When C on O's site next to Ti on Hf's site in HfO2 (Pca21) (charge +1, spin 1/2, on the O site with 3 Hf at a mean 2.10 Å, about C1 symmetry, nucleus: Ti with 6 O at 1.92 to 2.20 Å and 1 C at 1.94 Å, part of the defect, 1.94 Å from the atom with the most spin) is calculated with HSE06 (remark: transition-metal guests' couplings missed their lab check; this charge is never the stable one; much of the isotropic part may be the PAW potential's error; the electron may be partly the host's own; the orbital term is left out, and may be large), the principal titanium-47 hyperfine parameter closest to zero is -2.32 MHz, the intermediate-magnitude principal value of the ⁴⁷Ti hyperfine tensor is 7.72 MHz, the ⁴⁷Ti hyperfine matrix eigenvalue with the largest absolute value is 9.82 MHz and the core correction A1c to the isotropic ⁴⁷Ti HFCC is 5.84 MHz.

When brittle cleavage along a (100) sheet of Si solutes occupying Ti lattice sites in TiN (Fm-3m, no. 225) (Si at 2.79 atoms per nm² = 1 per 4 primitive cells of the plane, no net charge, cut between atomic planes spaced 2.12 Å, Ti+N on both sides, relaxed cleaved surface carrying Si) is calculated with r²SCAN, the workfunction (of the face with Si) is 2.98 eV.